DFT results

With PET-OMAD-S (machine-learned potential), we obtain for La3In2Ga in P-3m1, trigonal (+1.5% uniaxial strain along [11-20]) (remark: doubtful: this method may have relaxed the cell to another structure than the given one; without LO-TO splitting) a highest-frequency Γ mode without LO–TO splitting of 135 cm^-1. With PBEsol, we obtain for TiCuAl4 in P4/mmm (remark: without LO-TO splitting) a highest-frequency Γ mode without LO–TO splitting of 331 cm^-1. Calculations on CaRhNiSi2 in I-4m2, tetragonal with HSE06 (remark: without LO-TO splitting) yield a highest-frequency Γ mode without LO–TO splitting of 382 cm^-1. Calculations on Hf4Nb4AlIn in Cmmm, orthorhombic with PBEsol (remark: without LO-TO splitting) yield a highest-frequency Γ mode without LO–TO splitting of 261 cm^-1. With PET-OMat-S (machine-learned potential), we obtain for TbCu2Al3 in P6/mmm, hexagonal (remark: without LO-TO splitting) a highest-frequency Γ mode without LO–TO splitting of 435 cm^-1. With PBEsol, we obtain for BiInO3 in R3c, rhombohedral (remark: without LO-TO splitting) a highest-frequency Γ mode without LO–TO splitting of 587 cm^-1. With PBEsol, we obtain for La4Mg3Ga in R-3m, rhombohedral (at 2 GPa) (remark: without LO-TO splitting) a highest-frequency Γ mode without LO–TO splitting of 221 cm^-1. Calculations on BaAl2O4 in Ama2, orthorhombic with r2SCAN+D4 (remark: without LO-TO splitting) yield a highest-frequency Γ mode without LO–TO splitting of 951 cm^-1.